Simulation summary

Compound; Symmetry; Case; Method; ΔH_sol(B on C site) [eV]; C-site substitutional solution enthalpy of B at solute saturation [eV]; ΔV per B-for-C substitution [Å^3]
V4GaC3 (vanadium gallium carbide); P63/mmc; dilute B impurity; DFT (r2SCAN); 0.18; 0.85; 1.2
ordered Hf0.5Zr1.5C; P-3m1; dilute B impurity; DFT (r2SCAN); -1.26; 0.33; 2.8